Computed values

crystal  symmetry  case  functional  result
2H-YCuO2  -  tungsten atom occupying a copper lattice site, 1 out of 8  r²SCAN  lattice constant a 3.553 Å; lattice constant c 11.33 Å; mean distance from the doped site to its 2 nearest neighbours 1.853 Å; change in volume per atom 1.108 %
Sr2ScIr4Ge3  P-4m2  Al substituting for Ge (4-fold site), 1 in 12  r²SCAN  lattice constant a 4.203 Å; lattice constant c 10.95 Å; mean distance from the doped site to its 4 nearest neighbours 2.702 Å; change in volume per atom 0.041 %